r2SCAN meta-GGA gives orthorhombic Ni4CuAgPb2 (Pmm2) (superlattice period 1 + 1) a N(E) within ~0.4 eV of EF of 0.609 states/eV per atom.
DFT (PBEsol) gives Ti2FeRh (Fm-3m) a formation energy from the elements of -0.58 eV/atom.